| Compound | Space group | Case | Method | Remark | RMS atomic displacement from lattice sites [angstrom] | Maximum principal strain relative to the perfect crystal at equal volume, in any cell, ±2 percentage points [%] |
|---|---|---|---|---|---|---|
| CaSi | Cmcm | randomly distributed substitutional Ca on Si sites, c = 6.2/100 per lattice site, or 12% relative to Si sites only | DFT (PBEsol) | many defects may have changed form on relaxing | 0.33 | 2.9 |
| CuAl2 | I4/mcm | randomly distributed substitutional Ge on Al sites, c = 11.9/100 per lattice site, or 18% relative to Al sites only | DFT (PBEsol) | - | 0.05 | 1.2 |
| RhSi | Pnma | anti-site disordering, long-range atomic order 0.50, ordered limit 1, random limit 0 | DFT (PBEsol) | the lattice partly rebuilt itself on relaxing; a cell changed shape, which a film might not allow; not fully relaxed | 1.20 | 13.1 |